Simulation summary

Within r2SCAN meta-GGA, a Si dangling bond backed by two Si and one Ge near the SiO2/Si0.5Ge0.5(001) interface, with the Si0.5Ge0.5 strained to Si (0.8 Å into the Si0.5Ge0.5 from interface 2, total charge 0, reaction: Si• + HCl → Si-Cl + H) (remark: one path at one site in one model; a route with other bond changes is lower; the released atom ends up bonded, not free; more than one step, with one saddle converged; not checked against measurements) is found to have an E_TS − E(DB⁰) − E(HCl, gas) of 1.58 eV.